DFT results

formula	space group	case	functional	result	lab value
Ag₄SO	P4̄3m	-	DFT-PBE	a-axis length 5.110 Å; theoretical density 5.966 g/cc; mean nearest-neighbor separation 2.136 Å; average distance from Ag to its 2 nearest neighbors 2.213 Å	-
InGa₃Se₄	P2₁/m	Hg atom occupying an In lattice site (HgIn), 1-in-4 replacement	PBE+D3(BJ)	a-axis length 6.688 Å; unit-cell parameter b 3.842 Å; c 15.88 Å; ⟨d_NN⟩ (dopant site, 4-fold coordination) 2.638 Å; volumetric strain based on volume per atom -0.893 %	-
alpha-cristobalite silicon dioxide	-	-	DFT-PBE	a-axis length 5.092 Å; c 7.111 Å; theoretical density 2.165 g/cc; mean nearest-neighbor separation 1.625 Å; shortest interatomic distance 1.625 Å	a = 4.96, c = 6.94 Å (α-cristobalite), density 2.26 g/cm³ (cristobalite, X-ray density, phase in fly ash sintered at 1200 C, X-ray diffraction)
InAlPAs	P3m1	Fe atom occupying an Al lattice site (FeAl), 1-in-9 replacement	DFT-PBEsol	a-axis length 4.048 Å; c 6.726 Å; ⟨d_NN⟩ (dopant site, 4-fold coordination) 2.363 Å; volumetric strain based on volume per atom -0.801 %	-